First-principles data

We ran r²SCAN+rVV10 on a freestanding ZrO2 membrane with (110) faces and 12 cation layers, derived from the monoclinic P21/c polymorph (uncovered surfaces) (remark: not checked against measurements) and found that its surface stress along the cell's 5.29 Å edge (positive if tensile) is -2.64 N/m, its surface stress perpendicular to the cell's 5.29 Å edge (positive if tensile) is 1.54 N/m and its magnitude of the shear surface stress along the cell's 5.29 Å edge is 0.24 N/m.